Computed values

At the DFT-PBEsol level, the (110) surface of Rb2NaRuF6 in Fm-3m (12.0 Å film) shows a net moment of 0.10 μB per atom.